{"formula": "Au2MgY (100) surface", "sg": "Fm-3m", "case": "terminated by half a layer of Au, with YMg beneath", "xc": "r2SCAN", "γ_surf [J/m^2]": 1.27}